First-principles data

compound; case; method; remark; result
amorphous In-Ga-Zn-O (In:Ga:Zn = 4:2:3); "In atom (bonded to 5 O; 2.91 Å from the defect) at interstitial H (charge +1; as a hydroxyl; nearest metals In at 2.6 Å, In at 2.7 Å, In at 2.8 Å, In at 2.9 Å and Ga at 3.1 Å)"; LAK on r2SCAN geometries; "such values missed their lab check, which had only other elements; a learned potential made the glass"; quadrupole coupling C_Q of ¹¹⁵In -126 MHz
SiH3CH3* → SiH2CH3* + H* on the Si-terminated NiSi2(111) surface with 7.8 CO/nm² preadsorbed; surface cell area 1.15 nm²; harmonic transition-state theory on r2SCAN+rVV10//rev-vdW-DF2; "the same calculation in rev-vdW-DF2 missed its lab check on clean surfaces' barriers; the layer has a lower arrangement that the search missed; the surface itself rearranges; the layer is metastable"; log10 of the reaction probability per collision from the gas (300 °C, if the layer doesn't block it) -4.8